{"compound": "β-Si3N4(0001) with 6.0 NH2/nm² and 6.0 NH/nm²", "system": "band of the bend of CH bonded to two C and Ru (mixed with the C-C stretch of CH bonded to two C and Ru; the highest in wavenumber of 4 such; 2 modes per cell) at the reacting site after the step N-H* + RuCp2 → N-Ru(C5H5)* + CpH, supercell cross-section 1.5 nm²", "method": "HSE06-D3(BJ)", "remark": "not checked against measurements; the product may have lower forms", "IR intensity per cell with the field normal to the surface [km/mol]": 0.8}
{"compound": "amorphous SiO2 with 4.1 OH/nm²", "system": "band of the rock of CH3 bonded to C (mixed with the C-C stretch of CH2 bonded to C and Si; wag of CH2 bonded to C and Si; one mode per cell) at the reacting site after the step O-H* + Si(nPr)Cl3 → O-Si(nPr)Cl2* + HCl, supercell cross-section 1.5 nm²", "method": "DFT-PBEsol", "remark": "not checked against measurements; one small patch, and a learned potential made the glass; the product may have lower forms", "IR intensity per cell with the field normal to the surface [km/mol]": 2.9}
{"compound": "(2×1)-reconstructed Si(100) surface with each dimer atom capped by a single H", "system": "band of the bend of SiH bonded to three Si (the lower in wavenumber of 2 such; 7 modes per cell) at the reacting site after the step Si-H* + Ir(acac)3 → Si-Ir(acac)2* + Hacac, supercell cross-section 1.2 nm²", "method": "rev-vdW-DF2", "remark": "not checked against measurements; the product may have lower forms", "IR intensity per cell with the field normal to the surface [km/mol]": 0.7}
{"compound": "hydroxylated (-111)-oriented monoclinic HfO2 surface with 2.3 × 10¹⁴ terminal and 2.3 × 10¹⁴ bridging OH per cm²", "system": "band of the Hf-Cl stretch of Cl bonded to Hf (2 modes per cell) at the reacting site after the step O-HfCl3* + H2O → O-HfCl2(OH)* + HCl (earlier: HfCl4 binds at O-H and loses Cl as HCl), supercell cross-section 1.3 nm²", "method": "DFT-PBEsol", "remark": "not checked against measurements; the product may have lower forms; less sure, as it couples to atoms that were held; rough, from few k-points", "IR intensity per cell summed over both in-plane directions [km/mol]": 29}
{"compound": "pristine Ru(0001)", "system": "band of the C-O stretch of O bonded to C and Ru (the higher in wavenumber of 2 such; one mode per cell) at the reacting site after the step W(CO)6 → W(CO)5* + CO*, supercell cross-section 1.0 nm²", "method": "rev-vdW-DF2", "remark": "not checked against measurements; the product may have lower forms", "IR intensity per cell with the field normal to the surface [km/mol]": 1.3}
{"compound": "bare (10-10) surface of GaN", "system": "band of the antisymmetric deformation of CH3 bonded to N (mixed with the umbrella of CH3 bonded to N; the lower in wavenumber of 2 such; 2 modes per cell) at the reacting site after the step SiMe3(NMe2) → SiMe3* + NMe2*, supercell cross-section 1.0 nm²", "method": "rev-vdW-DF2", "remark": "not checked against measurements; the product may have lower forms", "IR intensity per cell with the field normal to the surface [km/mol]": 1.7}
{"compound": "clean 2×1-reconstructed Si0.5Ge0.5(001) surface", "system": "band of the scissor of SiH2 bonded to two Si (mixed with the antisymmetric deformation of SiH3 bonded to Si; one mode per cell) at the reacting site after the step Si2H6(g) → Si2H5* + H* (at the two atoms of one dimer (bare Si and bare Si)), supercell cross-section 2.5 nm²", "method": "DFT-PBEsol", "remark": "not checked against measurements; the product may have lower forms; rough, from few k-points", "IR intensity per cell summed over both in-plane directions [km/mol]": 2.1}
{"compound": "pristine Mo(110)", "system": "band of the in-plane vibration of H bonded to three Mo (mixed with the up-and-down vibration of H bonded to three Mo; the 2nd highest in wavenumber of 3 such; one mode per cell) at the reacting site before the step SiH2* → SiH* + H* (earlier: SiH4 dissociates at its bond to H, then the fragment gives H to the face), supercell cross-section 1.1 nm²", "method": "rev-vdW-DF2", "remark": "not checked against measurements", "IR intensity per cell with the field normal to the surface [km/mol]": 0.0}